{"formula": "clean W(110)", "case": "MoCl5 adsorbed on a full inhibitor layer of tris(dimethylamino)(methyl)silane (bound by SiMe(NMe2)3 → SiC5H15N2* + C2H6N*; 1.3 per nm²), 1.48 nm² supercell", "xc": "r2SCAN+rVV10", "remark": "the inhibitors move aside, over an unknown barrier", "shortest distance from the molecule's Cl to the surface's W [Å]": 2.45, "shortest distance from the molecule's Mo to the surface's W [Å]": 2.59, "height of the precursor Mo atom above the topmost heavy atom of the undisturbed layer [Å]": -1.7, "Bader charge of the adsorbate [e]": -2.07}